Calculated properties

| crystal | system | method | remark | result |
|---|---|---|---|---|
| amorphous Al2O3 with 7.2 OH per nm² | bis(acetylacetonato)dioxomolybdenum adsorbed on a full inhibitor layer of acetylacetone (enol) (bound by Hacac + OH* → C5H7O2* + H2O; 3.6 per nm²), less one molecule per cell,, 1.11 nm² cell | transition-state theory on rev-vdW-DF2//r2SCAN+rVV10 | not checked against measurements; crowded by its periodic images; one patch of a glass that a learned potential made; the slab has a lower form; with estimated vibrations | Arrhenius activation energy of molecular desorption (250 °C) 0.83 eV; log10 of the rate constant of molecular desorption in s⁻¹ (150 °C) 8.6; log10 of the rate constant of molecular desorption in s⁻¹ (250 °C) 10.5; log10 of the rate constant of molecular desorption in s⁻¹ (350 °C) 11.8 |
| unpassivated a-HfO₂ slab without adsorbates | bis(cyclopentadienyl)ruthenium adsorbed, surface cell area 1.19 nm² | transition-state theory on ωB97M-V//r2SCAN+rVV10 | not checked against measurements; one patch of a glass that a learned potential made | Arrhenius activation energy of molecular desorption (250 °C) 1.13 eV; log10 of the rate constant of molecular desorption in s⁻¹ (150 °C) 3.2; log10 of the rate constant of molecular desorption in s⁻¹ (250 °C) 5.8; log10 of the rate constant of molecular desorption in s⁻¹ (350 °C) 7.6; log10 of the rate constant of molecular desorption in s⁻¹ (450 °C) 8.8 |
| pristine Cu(111) | (1,3-cyclohexadiene)(methylcyclopentadienyl)iridium adsorbed, surface cell area 0.88 nm² | transition-state theory on optB88-vdW//r2SCAN+rVV10 | not checked against measurements | Arrhenius activation energy of molecular desorption (250 °C) 0.73 eV; log10 of the rate constant of molecular desorption in s⁻¹ (150 °C) 8.5; log10 of the rate constant of molecular desorption in s⁻¹ (250 °C) 10.2; log10 of the rate constant of molecular desorption in s⁻¹ (350 °C) 11.3; log10 of the rate constant of molecular desorption in s⁻¹ (450 °C) 12.1 |
| bare Ru(0001) | tris(acetylacetonato)ruthenium adsorbed on a full inhibitor layer of butanethiol (bound by BuSH → C4H9S* + ½ H2; 5.7 per nm²), less one molecule per cell,, 1.57 nm² cell | transition-state theory on r2SCAN+rVV10 | not checked against measurements; with estimated vibrations | Arrhenius activation energy of molecular desorption (250 °C) 0.79 eV; log10 of the prefactor of molecular desorption in s⁻¹ (250 °C) 19.6; log10 of the rate constant of molecular desorption in s⁻¹ (150 °C) 10.1; log10 of the rate constant of molecular desorption in s⁻¹ (250 °C) 11.9 |
| amorphous SiO2 with 4.1 OH per nm² | dicarbonyl(cyclopentadienyl)cobalt adsorbed on a full inhibitor layer of acetic acid (bound by AcOH + OH* → C2H3O2* + H2O; 3.4 per nm²), 1.45 nm² cell | transition-state theory on rev-vdW-DF2//r2SCAN+rVV10 | not checked against measurements; one patch of a glass that a learned potential made; the slab has a lower form; with estimated vibrations | Arrhenius activation energy of molecular desorption (250 °C) 0.44 eV; log10 of the rate constant of molecular desorption in s⁻¹ (150 °C) 11.9; log10 of the rate constant of molecular desorption in s⁻¹ (250 °C) 12.9 |
| bare TiN(100) | hydridodimethylaluminium adsorbed on a full inhibitor layer of butanethiol (bound by BuSH → C4H9S* + ½ H2; 5.6 per nm²), less one molecule per cell,, 1.78 nm² cell | transition-state theory on rev-vdW-DF2//r2SCAN+rVV10 | not checked against measurements; the reference layer relaxed to a lower form; with estimated vibrations | Arrhenius activation energy of molecular desorption (250 °C) 0.92 eV; log10 of the rate constant of molecular desorption in s⁻¹ (150 °C) 8.9; log10 of the rate constant of molecular desorption in s⁻¹ (250 °C) 11.0; log10 of the rate constant of molecular desorption in s⁻¹ (350 °C) 12.4 |
| a-Si₃N₄ surface bearing 4.3 NH₂ groups and 4.3 NH groups per nm² | bis(ethylcyclopentadienyl)ruthenium adsorbed on a full inhibitor layer of (3-aminopropyl)triethoxysilane (bound by APTES → SiC9H22NO3* + H*; 1.7 per nm²), less one molecule per cell,, surface cell area 1.16 nm² | transition-state theory on HSE06-D3(BJ)//r2SCAN+rVV10 | not checked against measurements; one patch of a glass that a learned potential made; the slab has a lower form; with estimated vibrations | Arrhenius activation energy of molecular desorption (250 °C) 1.14 eV; log10 of the rate constant of molecular desorption in s⁻¹ (150 °C) 4.6; log10 of the rate constant of molecular desorption in s⁻¹ (250 °C) 7.2; log10 of the rate constant of molecular desorption in s⁻¹ (350 °C) 9.0 |
| clean (100)-oriented TiC surface | tetrakis(dimethylamido)hafnium adsorbed on a full inhibitor layer of butanethiol (bound by BuSH → C4H9S* + H*; 2.5 per nm²), surface cell area 1.21 nm² | transition-state theory on r2SCAN+rVV10 | not checked against measurements; with estimated vibrations | Arrhenius activation energy of molecular desorption (250 °C) 0.80 eV; log10 of the prefactor of molecular desorption in s⁻¹ (250 °C) 19.1; log10 of the rate constant of molecular desorption in s⁻¹ (150 °C) 9.6; log10 of the rate constant of molecular desorption in s⁻¹ (250 °C) 11.4; log10 of the rate constant of molecular desorption in s⁻¹ (350 °C) 12.6 |
| a-Ta₂O₅ with a surface OH coverage of 4.7 per nm² | MoCl5 adsorbed on a full inhibitor layer of trimethoxy(propyl)silane (bound by Si(nPr)(OMe)3 + H* → SiC5H13O2* + CH4O; 1.6 per nm²), less one molecule per cell,, surface cell area 1.27 nm² | transition-state theory on optB88-vdW//r2SCAN+rVV10 | not checked against measurements; one patch of a glass that a learned potential made; the slab has a lower form; with estimated vibrations | Arrhenius activation energy of molecular desorption (400 °C) 1.42 eV; log10 of the rate constant of molecular desorption in s⁻¹ (250 °C) 4.0; log10 of the rate constant of molecular desorption in s⁻¹ (400 °C) 7.1; log10 of the rate constant of molecular desorption in s⁻¹ (550 °C) 9.0 |
| disordered RuO2 layer on Ru(0001), with 3.8 OH per nm² (a model of ruthenium's native oxide) | MoO2Br2 adsorbed, 1.57 nm² cell | transition-state theory on rev-vdW-DF2//r2SCAN+rVV10 | not checked against measurements; includes a change of the surface's moments; its electronic state is in doubt; one patch of a glass that a learned potential made; the adsorbed molecule has a nearly broken bond | Arrhenius activation energy of molecular desorption (250 °C) 1.57 eV; log10 of the rate constant of molecular desorption in s⁻¹ (150 °C) 0.0; log10 of the rate constant of molecular desorption in s⁻¹ (250 °C) 3.6; log10 of the rate constant of molecular desorption in s⁻¹ (350 °C) 6.0; log10 of the rate constant of molecular desorption in s⁻¹ (450 °C) 7.7 |
| pristine Pt(111) | MoO2Cl2 adsorbed on a full inhibitor layer of butylphosphonic acid (bound by BuPO3H2 → PC4H10O3* + ½ H2; 4.8 per nm²), less one molecule per cell,, surface cell area 1.67 nm² | transition-state theory on r2SCAN+rVV10 | not checked against measurements; the reference layer relaxed to a lower form; with estimated vibrations | Arrhenius activation energy of molecular desorption (400 °C) 1.72 eV; log10 of the prefactor of molecular desorption in s⁻¹ (400 °C) 17.4; log10 of the rate constant of molecular desorption in s⁻¹ (250 °C) 0.8; log10 of the rate constant of molecular desorption in s⁻¹ (400 °C) 4.5; log10 of the rate constant of molecular desorption in s⁻¹ (550 °C) 6.9 |
| pristine W(110) | MoCl5 adsorbed on a full inhibitor layer of 1,2-ethanedithiol (bound by ethanedithiol → C2H5S2* + ½ H2; 3.4 per nm²), less one molecule per cell,, surface cell area 1.48 nm² | transition-state theory on optB88-vdW//r2SCAN+rVV10 | not checked against measurements; the inhibitors move aside, over an unknown barrier; with estimated vibrations | Arrhenius activation energy of molecular desorption (400 °C) 5.11 eV; log10 of the rate constant of molecular desorption in s⁻¹ (250 °C) -30.5; log10 of the rate constant of molecular desorption in s⁻¹ (400 °C) -19.6; log10 of the rate constant of molecular desorption in s⁻¹ (550 °C) -12.6 |
| a-InGaZnO₄ with a surface OH coverage of 6.9 per nm² | tetrakis(ethylmethylamido)hafnium adsorbed, surface cell area 2.33 nm² | transition-state theory on rev-vdW-DF2//r2SCAN+rVV10 | not checked against measurements; includes a rearrangement of the surface; one patch of a glass that a learned potential made; the adsorbed molecule has a nearly broken bond; the slab has a lower form | Arrhenius activation energy of molecular desorption (250 °C) 2.12 eV; log10 of the rate constant of molecular desorption in s⁻¹ (150 °C) -3.0; log10 of the rate constant of molecular desorption in s⁻¹ (250 °C) 1.9; log10 of the rate constant of molecular desorption in s⁻¹ (350 °C) 5.2; log10 of the rate constant of molecular desorption in s⁻¹ (450 °C) 7.5 |
| clean (110)-oriented NiAl surface | MoO2Cl2 adsorbed on a full inhibitor layer of butanethiol (bound by BuSH → C4H9S* + ½ H2; 6.5 per nm²), surface cell area 0.92 nm² | transition-state theory on optB88-vdW//r2SCAN+rVV10 | not checked against measurements; with estimated vibrations | Arrhenius activation energy of molecular desorption (400 °C) 0.55 eV; log10 of the rate constant of molecular desorption in s⁻¹ (250 °C) 11.1; log10 of the rate constant of molecular desorption in s⁻¹ (400 °C) 12.3; log10 of the rate constant of molecular desorption in s⁻¹ (550 °C) 13.1 |
| amorphous MoO₃ surface bearing 4.1 OH groups per square nanometer, a model of the native oxide on Mo metal | bis(ethylcyclopentadienyl)ruthenium adsorbed on a full inhibitor layer of (dimethylamino)trimethylsilane (bound by SiMe3(NMe2) + H* → SiC3H9* + C2H7N; 2.7 per nm²), surface cell area 1.46 nm² | transition-state theory on r2SCAN+rVV10 | not checked against measurements; one patch of a glass that a learned potential made; with estimated vibrations | Arrhenius activation energy of molecular desorption (250 °C) 0.67 eV; log10 of the prefactor of molecular desorption in s⁻¹ (250 °C) 18.2; log10 of the rate constant of molecular desorption in s⁻¹ (150 °C) 10.3; log10 of the rate constant of molecular desorption in s⁻¹ (250 °C) 11.8; log10 of the rate constant of molecular desorption in s⁻¹ (350 °C) 12.8 |
| wurtzite CoO(0001) with 5.7 bridging OH per nm² (a model of cobalt's native oxide), carrying the product of O-H* + RuCpEt(CO)2 → O-RuEt(CO)2* + CpH | H2 adsorbed, 1.40 nm² cell | transition-state theory on HSE06-D3(BJ)//r2SCAN+rVV10 | not checked against measurements | Arrhenius activation energy of molecular desorption (250 °C) 0.05 eV; log10 of the rate constant of molecular desorption in s⁻¹ (150 °C) 12.5; log10 of the rate constant of molecular desorption in s⁻¹ (250 °C) 12.6; log10 of the rate constant of molecular desorption in s⁻¹ (350 °C) 12.7; log10 of the rate constant of molecular desorption in s⁻¹ (450 °C) 12.7 |
| pristine Mo(110) | bis(cyclopentadienyl)cobalt adsorbed, surface cell area 1.12 nm² | transition-state theory on optB88-vdW//r2SCAN+rVV10 | not checked against measurements; crowded by its periodic images; the adsorbed molecule has a nearly broken bond | Arrhenius activation energy of molecular desorption (250 °C) 4.13 eV; log10 of the rate constant of molecular desorption in s⁻¹ (150 °C) -29.1; log10 of the rate constant of molecular desorption in s⁻¹ (250 °C) -19.6; log10 of the rate constant of molecular desorption in s⁻¹ (350 °C) -13.3; log10 of the rate constant of molecular desorption in s⁻¹ (450 °C) -8.7 |
| AlN(0001), with NH2 on three in four of the top Al atoms and NH3 on the rest, carrying the product of RuCpEt(CO)2 → Ru(C5H5)Et(CO)* + CO | H2 adsorbed, surface cell area 1.00 nm² | transition-state theory on optB88-vdW//r2SCAN+rVV10 | not checked against measurements; the polar slab has an unscreened field; the precursor's own reaction is doubtful | Arrhenius activation energy of molecular desorption (250 °C) 0.04 eV; log10 of the rate constant of molecular desorption in s⁻¹ (150 °C) 11.8; log10 of the rate constant of molecular desorption in s⁻¹ (250 °C) 11.9; log10 of the rate constant of molecular desorption in s⁻¹ (350 °C) 12.0; log10 of the rate constant of molecular desorption in s⁻¹ (450 °C) 12.0 |